Computed values

an O vacancy near the interface of amorphous Al2O3 on amorphous InGaZn4O7, 3.7 Å into the amorphous InGaZn4O7 from interface 1, at a site bonded to 1 In + 3 Zn; r²SCAN (remark: one site in one model; shallow levels aren't counted; a lower structure may be missing); equilibrium charge state for EF = E_VBM of a-InGaZn₄O₇: 2 e; equilibrium charge state at EF = EC in a-InGaZn₄O₇: 0.00 e